1. rock-salt MgS (Fm-3m), at 5 GPa: PBEsol hole mass (harmonic mean over directions) 0.486 m_e, shear modulus (Hill average) 64.15 GPa, Young's modulus (Hill average) 158.3 GPa, elastic constant C11 199.6 GPa, elastic constant C12 48.75 GPa
2. 2H-Si0.5Ge0.5, -0.8% biaxial strain in the (0001) plane: GLLB-SC hole mass (harmonic mean over directions) 0.197 m_e
3. rhombohedral AgHF2 (R-3m, No. 166): PBEsol (remark: doubtful) hole mass (harmonic mean over directions) 5.124 m_e, transverse speed of sound in a polycrystal 0.821 km/s, elastic Debye temperature 116.3 K
4. rhombohedral ZrSiC2 (R3m, No. 160), +0.75% uniaxial strain along [0001]: PBEsol hole mass (harmonic mean over directions) 0.759 m_e, elastic constant C11 285.0 GPa, elastic constant C12 91.51 GPa, elastic constant C13 90.76 GPa, elastic constant C33 357.4 GPa
5. cubic BaF2 (Fm-3m), +3% uniaxial strain along [110], other dimensions held: MS2 (remark: doubtful) hole mass (harmonic mean over directions) 4.216 m_e
6. zinc-blende CdSe, -0.8% uniaxial strain along [001]: LDA hole mass (harmonic mean over directions) 0.132 m_e, energy relative to the unstrained cell 0.144 meV/atom, uniaxial stress, positive in tension -0.205 GPa; vs observed: unstrained CdSe (P63mc): hole mass 0.6 m_e (density-of-states)
7. tetragonal YGaN2 (P-4m2, No. 115): PBEsol hole mass (harmonic mean over directions) 1.358 m_e, shear modulus (Hill average) 32.62 GPa, Young's modulus (Hill average) 90.65 GPa, elastic constant C11 224.7 GPa, elastic constant C12 67.51 GPa
8. zinc-blende ZnSe (F-43m), +2% uniaxial strain along [001]: rSCAN hole mass (harmonic mean over directions) 0.276 m_e, energy relative to the unstrained cell 1.494 meV/atom, uniaxial stress, positive in tension 1.098 GPa; vs observed: unstrained ZnSe (zincblende, F-43m): hole mass 0.6 m_e (300 K)